First-principles data

We ran DFT-r2SCAN on hexagonal LuTcB4 (space group P6/mmm) and found that its highest zone-centre vibrational wavenumber excluding the longitudinal-optical (LO) shift is 710 1/cm, its lowest optical phonon frequency is 142 1/cm and its r.m.s. frequency √⟨ω²⟩ of the vibrational modes is 434 1/cm. We ran DFT-r2SCAN on orthorhombic CaAuCd (space group Pnma) and found that its mass per unit volume is 8.23 g/cm^3, its formation energy ΔE_cp relative to the most competing phases is -38 meV atom⁻¹, its atomization energy per atom is 2.87 eV atom⁻¹ and its DOS(E_F) is 0.42 per eV per atom. When cubic Ca2OsH6 (space group Fm-3m) is calculated with DFT-r2SCAN, the theoretical VBM–CBM gap is 3.1 eV. We ran r²SCAN+rVV10 on trigonal InTeI (space group P3m1) and found that its hole effective mass in the heaviest direction is 2.19 m_e, its separation ΔE between the top valence band and the next lower band at the hole band edge is 0.00 eV, its minimum energy separation to the next conduction band for states near the CBM is 2.94 eV and its minimum energy spacing between the highest and second-highest valence bands near the band edge is 0.00 eV. We ran r²SCAN, from the optical spectrum on cubic ordered Sr0.5Ca0.5Al2 (space group F-43m) and found that its free-carrier plasma frequency ω_p is 5.56 eV. We ran perturbation theory for the dielectric response (r²SCAN) on monoclinic rubidium germanium trichloride (space group P21/m) and found that its high-frequency dielectric constant ε_∞ used in the polaron model is 2.98. When rhombohedral TaVC2 (space group R-3m) is calculated with DFT-PBEsol, the E_f is -0.6 eV atom⁻¹. We ran DFT-r2SCAN on tetragonal YCuAs2 (space group P4/nmm) and found that its width of the energy window where the principal components of Re ε differ in sign is 0.99 eV, its chroma in the L*a*b* color space is 7, its CIELAB lightness is 71, its a* value is 6, its colour coordinate b* is 3 and its lowest plasma energy E_p over electric-field directions is 1.19 eV. We ran r²SCAN+rVV10 on tetragonal Lu2IrH2 (space group I4/mmm) and found that its mass per unit volume is 13.42 g/cm^3, its formation energy ΔE_cp relative to the most competing phases is 7 meV atom⁻¹, its atomization energy per atom is 5.16 eV atom⁻¹ and its DOS(E_F) is 0.19 per eV per atom. We ran DFT-r2SCAN on rhombohedral Mo6Mn (space group R-3) and found that its mass per unit volume is 9.76 g/cm^3, its atomization energy per atom is 5.23 eV atom⁻¹ and its DOS(E_F) is 0.639 per eV per atom. We ran PET-MAD, anharmonic (SCPH), on a structure that the potential relaxed and DFT didn't on cubic magnesium fluorozirconate (space group Fm-3m) (temperature: 300) and found that its static frequency of the softest supercell mode at room temperature from SCPH with an MLIP is 16 1/cm, its lowest static phonon frequency among unit-cell-doubling modes at room temperature from SCPH using a machine-learning interatomic potential is 16 1/cm, its anharmonicity measure σ^A at room temperature (SCPH, MLIP) is 0.27, its vibrational contribution to the free energy at room temperature by SCPH with a machine-learned force field (MLFF) is 13.1 meV atom⁻¹ and its lowest temperature of dynamical stability from SCPH with an MLIP is 160 K. When trigonal TlSnS (space group P-3m1) is calculated with r²SCAN+rVV10, the E_f is -0.3 eV atom⁻¹. When tetragonal Li3UO4 (space group I4/mmm) is calculated with PBEsol, harmonic, the PBEsol frequency of the lowest zone-center optical mode (imaginary given as negative) is 171 1/cm, the PBEsol maximum zone-center phonon frequency without the nonanalytic term is 598 1/cm, the lowest phonon frequency at cell-doubling q-points (PBEsol, negative if imaginary) is 66 1/cm, the PBEsol frequency of the most unstable phonon mode (negative, or 0 if no mode is unstable) is 0 1/cm, the maximum phonon frequency (PBEsol) is 749 1/cm and the PBEsol mean phonon frequency ⟨ω⟩ is 312 1/cm. We ran DD-r²SCANH with spin-orbit coupling on trigonal LiYS2 (space group P3m1) and found that its DD-r²SCANH direct–fundamental gap difference E_g,dir − E_g is 0.71 eV. When monoclinic GST-225 (space group Cm) is calculated with r²SCAN+D4, the formation energy ΔE_cp relative to the most competing phases is 10 meV atom⁻¹. We ran r²SCAN+rVV10 on monoclinic thallium(I) dichromate (space group C2/c) and found that its pressure coefficient of the mean refractive index is 60.99 10⁻³ per GPa, its max. stress optical coefficient (SOC) is 75.76 per TPa, its maximum acousto-optic figure of merit M_2 for longitudinal waves is 304.65 10⁻¹⁵ s³/kg and its largest Brillouin scattering figure of merit n⁷p²/ρv is 2903 10⁻⁹ m² s/kg.